InFe2Co9N3 [P-3m1]
functional: MACE-MPA-0 (machine-learned potential)
volume: 10.6 Å³/atom

SnPt5Sb [P4/mmm, #123]
functional: DFT (LDA)
DOS within ~0.4 eV of EF: 0.382 states/eV per atom

Fe5MnNi6 [Cm, #8]
functional: SevenNet-0 (machine-learned potential)
B0: 128 GPa

AlCu4Ca2Ge3 [C222, #21], Mn_Cu (site 3 of 3), substitution level 1/12
functional: HSEsol
remark: doubtful
net magnetic moment of the simulation cell (spin only): 4.059 μB

RhCaSb2 [R3m, #160]
functional: DFT-PBEsol
lowest q = 0 optical phonon frequency ν_opt (minus sign if imaginary): 127.9 cm⁻¹

Ga2Nb3Ti, (010) surface slab, slab thickness of about 13 Å, indexed in the ordered cell, Ga atoms nearest the surface replaced with Al
functional: DFT (r2SCAN)
DOS within ~0.2 eV of EF: 0.922 states/eV per atom

Ta6NbCo6 [R-3m]
functional: hybrid DFT (HSE06)
DOS within ~0.4 eV of EF: 0.676 states/eV per atom

hcp Ru [P63/mmc], (10-11) surface, 4.1 Å film
functional: HSEsol
remark: doubtful: it includes the strain energy of another functional's geometry
surface energy σ: 3.34 J/m^2

Sn3Ge5Se5Te3 [Pm]
functional: HLE17
calculated largest gap near EF: 1.065 eV
calculated energy separation between the highest filled and lowest empty states: 1.065 eV

CdZn6S7 [R3m], Hg substituting for Zn (site 2 of 6), 1 in 18
functional: DFT (r2SCAN)
cell parameter a: 3.868 Å
length of lattice vector c: 66.78 Å
mean dopant–neighbour distance over the 4 closest atoms: 2.533 Å
relative change in volume per atom: 1.367 %

Cr5V3(110) [P4/mmm, #123], slab thickness = 6.1 Å
functional: HISS
calculated E_gap: 0.00 eV

Mo4Ti [R-3m, #166], Ag_Ti, substitution level 1/7
functional: rMS-RPBEl
remark: doubtful: it includes the strain energy of another functional's geometry
energy of substitution: 2.59 eV

RuB2 [Pmmn], (110) surface, 7.3 Å film
functional: BLYP
remark: doubtful: it includes the strain energy of another functional's geometry
surface energy σ: 1.60 J/m^2

B2NP [P-4m2, #115]
functional: DFT (r2SCAN)
cell parameter a: 2.904 Å
length of lattice vector c: 8.169 Å
volumetric mass density: 3.210 g/cc
mean distance to the closest neighbouring atom: 1.751 Å
minimum atomic pair distance r_min: 1.675 Å

ZrCu2Na2S4(001) [C2/m, #12], slab thickness = 13.0 Å
functional: vdW-DF-cx
remark: doubtful: it includes the strain energy of another functional's geometry
surface energy σ: 0.44 J/m^2

ZrSe3 [P2_1/m, #11], Bi_Se (site 3 of 3), Bi doping level: 4.17%
functional: rVV10
DOS within ~0.4 eV of EF: 0.258 states/eV per atom